formula & space group & theory & L* & CIE a* & CIELAB b* & CIELAB chroma C* \\
\hline
orthorhombic Au$_{5}$Pd$_{6}$Te & #71 & r2SCAN & 80 & 0.00 & 6 & 6 \\
tetragonal Ga$_{4}$PtRh$_{3}$Y$_{2}$ & #115 & r2SCAN & 77 & 1 & -2 & 2 \\
Ba2Mg4In3Al & P-4m2 & r2SCAN & 76 & 1 & -3 & 3 \\
A15 Nb3Ge & Pm-3n & r2SCAN & 80 & 0.00 & 2 & 2 \\
La3Pd2In3 & C2/m & r2SCAN & 80 & -1 & 10 & 10 \\
tetragonal Hf$_{2}$Rh$_{9}$Sn & #123 & r2SCAN & 80 & 10 & 2 & 10 \\
hexagonal Au$_{2}$Ga$_{3}$Mg$_{3}$Rh & #189 & r2SCAN & 83 & 6 & 14 & 15 \\
orthorhombic GaGeScZn & #47 & r2SCAN & 85 & 0.00 & 1 & 1 \\